Calculated properties

## SrSnO3 [No. 74], titanium substituting for strontium (Ti_Sr), 1/8 substitution
HSE results
substitution energy: 2.98 eV

## Ba2SrMg [P4/mmm], Pb substituting for Mg, 1 in 8
optPBE-vdW results
remark: doubtful: it includes the strain energy of another functional's geometry
substitution energy: -1.22 eV

## Ni5GeSi [No. 123], gallium substituting for germanium (Ga_Ge), 1/4 substitution
AM05 results
remark: doubtful: it includes the strain energy of another functional's geometry
substitution energy: 0.10 eV

## Mg2SiO4 [No. 164], rhodium substituting for magnesium (Rh_Mg) (site 1 of 2), 1/12 substitution
HSE results
remark: doubtful: it includes the strain energy of another functional's geometry
substitution energy: 5.55 eV